DFT results

According to PET-OMat-S (machine-learned potential), the (111) surface of MgZr3 (Pm-3m) (5.1 Å film) has a surface energy per unit area of 1.32 J m-2.
At the PET-MAD-S 1.6+D3(BJ) (machine-learned potential) level, the (001) surface of NaCl-type sodium bromide (8.9 Å film) shows a surface energy per unit area of 0.27 J m-2. Experimentally, the (001) surface of NaBr (Fm-3m) has a surface energy of 0.178 J/m² ((001) face, extrapolated to 0 K, cleavage or contact angle).